Simulation summary

## Ru(0001), with a quarter layer of O in hcp hollows (2×2), surface Ru atom (bonded to 9 Ru, and to S of the adsorbate; 1.2 Å below the adsorbate-free surface's top heavy atom) beside intact adsorbed thiophene, coverage 0.99 per nm²
r2SCAN on r2SCAN+rVV10 geometries results
remark: partly dissociated, with a bond stretched by over 18%; a bond of the surface opens
Bader charge of Ru (ground state): 0.08 e
Bader charge of Ru (with the core hole, counting its charge): -0.24 e